Be(0001)/trigonal Si3N4(10-10) contact | r2SCAN+rVV10 with HSE06 band edges (remark: this method failed a lab check: a barrier's change between two metals on one substrate) | n-type Schottky barrier: 4.38 eV | p-type Schottky barrier: 1.76 eV
monolayer ZrS2 on PdBi2 | r2SCAN+rVV10 with HSE06 band edges (remark: this method failed a lab check: a barrier's change between two contacts, against spectra) | n-type Schottky barrier: 0.276 eV | p-type Schottky barrier: 1.71 eV
Sn(100)/1L-WSe2 contact | r2SCAN+rVV10 | unrelaxed W_sep: 0.388 J m-2 | equilibrium interlayer distance d_eq: 3.41 Å | contact work function: 4.24 eV | vacuum level change (sheet-covered minus bare surface): 0.124 eV
Zr2Ga3 in Fdd2, No. 43, (1 0 0) facet | DFT-r2SCAN | electron work function: 3.87 eV